First-principles data

HSE06 predicts that a Ga atom (bonded to 2 O at 1.90 to 2.04 Å and 2 N at 1.92 to 1.93 Å; bonded to the added O; 0.8 Å into the GaN from the interface at the Ga face (0001) of GaN) at an N vacancy with added O (charge +1; 1.5 Å into the GaN from the interface at the Ga face (0001) of GaN) in a stack of Al$_2$O$_3$ on (0001) GaN (remark: one small model of the interface; the glass has partly ordered) has an intrinsic-atomic-orbital (IAO) charge of Ga (ground state) of 1.00 e.
HSE06 gives a Ga atom (bonded to 1 H at 1.83 Å and 4 N at 1.96 to 2.02 Å; bonded to the added H; 4.2 Å into the GaN from the interface at the N face (000-1) of GaN) at interstitial H (charge -1; 4.9 Å into the GaN from the interface at the N face (000-1) of GaN) in a stack of Al$_2$SiO$_5$ on (0001) GaN (remark: one small model of the interface) an intrinsic-atomic-orbital (IAO) charge of Ga (ground state) of 0.82 e.